[HSEsol] ordered In₀.₇₅Ga₀.₂₅Sb in P4̄m2: conduction-band effective mass = 0.02 m₀
[r2SCAN] Sr₂Hf₃O₈ in C2/m (remark: doubtful): conduction-band effective mass = 1.36 m₀
[PBEsol] LaRuBiO6 in P312 (remark: doubtful: the gap is so narrow that the bands may be inverted): conduction-band effective mass = 1.09 m₀
[PBEsol] K₃In₂Cl₅ in I4/mmm: conduction-band effective mass = 0.36 m₀